Calculated properties

- 4H-SiC, F atom occupying a C lattice site, 4H phase, F displaced from the C h site on relaxation, +1 charge state, without scattering by free carriers, isotropic average: r2SCAN + T-matrix and Boltzmann transport (remark: this method missed its lab check on dopants that give free carriers; the defect's scattering is probably a little low) number density of defects degrading the 300 K lattice thermal conductivity by 10% 2.3e+18 cm^-3, number density of defects degrading the 300 K lattice thermal conductivity by 50% 4.5e+19 cm^-3